Calculations on CMgSeSi in R3m with DFT (LDA) yield an E$_{form}$ of 0.2 eV per atom. With DFT-PBEsol, we obtain for ordered AlP$_{0.25}$As$_{0.75}$ in Pmm2 an E$_{form}$ of -0.5 eV per atom. Calculations on ordered Hg$_{0.5}$Mg$_{0.5}$Se in P3m1 with DFT-PBE yield an E$_{form}$ of -0.7 eV per atom. With DFT-PBEsol, we obtain for NiFe in P-6m2 an E$_{form}$ of 0.0 eV per atom. With LAK, we obtain for NiAuSn8 in C222 (remark: doubtful: it includes the strain energy of another functional's geometry) an E$_{form}$ of 0.2 eV per atom. With PET-OMat-S+D3(BJ) (machine-learned potential), we obtain for Bi$_6$PbS$_{10}$ in R$\bar{3}$m an E$_{form}$ of -0.5 eV per atom. With PET-MAD-S 1.6 (machine-learned potential), we obtain for AsCdFHg in R3m an E$_{form}$ of -0.6 eV per atom. Calculations on GeMg$_2$O$_6$W in R3 with DFT-PBE yield an E$_{form}$ of -2.1 eV per atom. With PET-MAD-S 1.6 (machine-learned potential), we obtain for SnGe2Se3 in P3m1 (remark: doubtful: it relaxed to a cell whose proportions differ from the given one's by over 8%) an E$_{form}$ of -0.2 eV per atom. Calculations on S$_3$SeVW in P3m1 with PBE+D3(BJ) yield an E$_{form}$ of -0.9 eV per atom. With PET-OMat-S (machine-learned potential), we obtain for Fe6NiPt in P4/mmm (remark: doubtful: it relaxed to a cell whose proportions differ from the given one's by over 8%) an E$_{form}$ of 0.0 eV per atom. Calculations on Mo2Se3Te in P-3m1 with DFT (LDA) (remark: doubtful: it includes the strain energy of another functional's geometry) yield an E$_{form}$ of -0.6 eV per atom. Calculations on ordered Sc$_{0.75}$Ga$_{0.25}$N in C2/c with PET-OMat-S (machine-learned potential) yield an E$_{form}$ of -1.5 eV per atom. With PET-OMat-S (machine-learned potential), we obtain for AgAl$_2$Ni in P$\bar{6}$m2 an E$_{form}$ of -0.3 eV per atom. Calculations on GeN$_2$Zr in P$\bar{6}$m2 with DFT-PBEsol yield an E$_{form}$ of -0.5 eV per atom. With DFT-PBE, we obtain for YNi2Ge in Pnma an E$_{form}$ of -0.6 eV per atom. With DFT (r2SCAN), we obtain for CdSb in P63mc (remark: doubtful: it includes the strain energy of another functional's geometry) an E$_{form}$ of 0.1 eV per atom. In experiments on CdSb (Pbca), the formation enthalpy is -14.4 kJ/mol (298 K). With DFT-PBE, we obtain for Li$_2$Pd in P6/mmm an E$_{form}$ of -0.4 eV per atom. With DFT-PBE, we obtain for ordered Hg$_{0.5}$Cd$_{0.5}$Se in P3m1 an E$_{form}$ of -0.4 eV per atom. Calculations on CuNaSe in P4/nmm with DFT-PBE yield an E$_{form}$ of -0.6 eV per atom. Calculations on Pt2Pd2GeSi3 in Pm with PET-OMat-S (machine-learned potential) yield an E$_{form}$ of -0.6 eV per atom. With DFT-PBEsol, we obtain for C$_3$Si$_3$Sn$_2$ in R3m an E$_{form}$ of 1.1 eV per atom. Calculations on Hf2Ta3C5 in R-3m with DFT-PBE yield an E$_{form}$ of -0.8 eV per atom. Calculations on PbGe5 in I-4m2 with PET-MAD-S 1.6 (machine-learned potential) yield an E$_{form}$ of 0.1 eV per atom. With PET-OMat-S (machine-learned potential), we obtain for Cd$_3$GaN in Pm$\bar{3}$m an E$_{form}$ of 0.5 eV per atom. Calculations on AlGa$_5$N$_6$ in R3 with DFT (r2SCAN) yield an E$_{form}$ of -0.8 eV per atom. Calculations on MnNbO$_4$ in Cmmm with DFT-PBE (remark: not the ground state) yield an E$_{form}$ of -2.2 eV per atom. With DFT (LDA), we obtain for BiLiO$_2$ in R$\bar{3}$m an E$_{form}$ of -1.6 eV per atom. With SevenNet-l3i5 (machine-learned potential), we obtain for Mg2SnGeO6 in R3 an E$_{form}$ of -2.1 eV per atom. With DFT-PBE, we obtain for O$_8$PbSi$_3$ in Cmmm an E$_{form}$ of -2.0 eV per atom. Calculations on Al4NPAs2 in R3m with DFT-PBEsol yield an E$_{form}$ of -0.4 eV per atom. Calculations on Hg$_3$Pb$_3$STe$_5$ in Pmmm with SevenNet-0 (machine-learned potential) yield an E$_{form}$ of -0.2 eV per atom.